Calculated properties

Q: What does DFT (r2SCAN) give for bcc V (+1.5% uniaxial strain along [111])?
A: The DOS within ~0.2 eV of E_F is 1.702 states/eV per atom, the Fermi-surface average of v_F is 4.075 10⁵ m/s, the E(ε) − E(0) is 0.506 meV per atom and the uniaxial tensile stress (negative in compression) is 0.897 GPa.

Task: estimate the LAK result for Mn₂IrCo₂PdGa₂ [P4̄m2, #115] (at 2 GPa).
Answer: DOS within ~0.2 eV of E_F 0.331 states/eV per atom, electron spin polarization in an energy window around E_F 4.60 % and max. atomic spin moment m_s 3.612 μ_B